First-principles data

ZnTe (space group F-43m) doped with 2.8×10²⁰ cm⁻³ Sb occupying 1.56% of the Te sublattice, ordered doping with neutral centers, lattice parameters constrained to undoped r2SCAN+rVV10 values, excluding spin-orbit coupling by r²SCAN (remark: the same calculation in HSE06 missed its lab check) -> BM shift (undoped host, RBA, same hole density p) 0.198 eV, optical effective mass of the undoped host at the same hole concentration in the rigid-band approximation 0.509 m_e, bare plasma frequency ωp of the pristine host under rigid-band p-type doping to the same carrier density 0.868 eV
rutile GeO2 (P42/mnm) containing 1.5×10²¹ cm⁻³ substitutional F on O sites (2.08% site fraction), without spin-orbit coupling, periodic arrangement of neutral dopant atoms, undoped bulk r2SCAN cell dimensions by r²SCAN (remark: the same calculation in HSE06 missed its lab check) -> shift of the absorption onset to higher energy on filling the rigid bands of the undoped host with as many electrons 1.523 eV, rigid-band electron optical effective mass of the undoped host at equal carrier density 0.492 m_e, unscreened intraband plasma energy ħω_p of the dopant-free host with the Fermi level rigidly shifted to the same electron density 2.05 eV